Calculated properties

1. (101)-oriented SiO2 in the alpha-cristobalite phase with 4.9 surface Cl atoms per nm², etch step (*O)2SiCl2 + HCl(g) + H2O(g) → (*O)SiCl3 + *OH + H2O(g) (HCl breaking the Si-O back bond, with H2O as the proton's relay; once the site has reacted with 1 HCl), periodic slab with a lateral area of 1.63 nm²: HSE06-D3(BJ)//r2SCAN+rVV10 with a CCSD(T) cluster correction (remark: r2SCAN+rVV10 missed its lab check on barriers) reaction barrier measured from the adsorbed initial state 1.84 eV, TS energy relative to isolated reactants 1.33 eV, reverse barrier height measured from the adsorbed product state 0.90 eV, overall energy barrier (largest increase from any state to a subsequent one, including desorption) 1.84 eV